DFT results

When CuZn(110) on HfO2(111) (baddeleyite structure) is calculated with r2SCAN+rVV10, the spacing is 1.94 Å. We ran r2SCAN+rVV10 on a film of TiN (001) on B-terminated YB₂ (0001) and found that its spacing is 2.21 Å. When a film of Ir (001) on NaTaO₃ (120) is calculated with r2SCAN+rVV10, the spacing is 1.46 Å. When a film of Cu (111) on GaN (11−20) is calculated with r2SCAN+rVV10, the spacing is 1.98 Å. When Nb(110) on LiYF4(101) (scheelite structure) is calculated with r2SCAN+rVV10, the spacing is 1.78 Å. We ran r2SCAN+rVV10 on a film of Pt (001) on rutile-type GeO₂ (110) and found that its spacing is 1.72 Å. When a film of Ce (111) on AlN (11−20) is calculated with r2SCAN+rVV10, the spacing is 2.53 Å. When Rh(001) on ZnO(11−20) (wurtzite structure) is calculated with r2SCAN+rVV10, the spacing is 1.95 Å. We ran r2SCAN+rVV10 on a film of Tl (0001) on AlN (10−10) and found that its spacing is 2.56 Å. When a film of Bi (0001) on NaTaO₃ (001) is calculated with r2SCAN+rVV10, the spacing is 2.68 Å. We ran r2SCAN+rVV10 on a film of V (110) on LaScO₃ (001) and found that its spacing is 1.31 Å. We ran r2SCAN+rVV10 on a film of Ir (111) on tetragonal zirconia-type ZrO₂ (101) and found that its spacing is 2.06 Å. We ran r2SCAN+rVV10 on a film of Ir (111) on Ta₂O₅ (100) and found that its spacing is 2.05 Å. When a film of Ta (110) on tetragonal zirconia-type HfO₂ (101) is calculated with r2SCAN+rVV10, the spacing is 1.30 Å. We ran r2SCAN+rVV10 on a film of Au (001) on SrMoO₄ (112) and found that its spacing is 1.63 Å.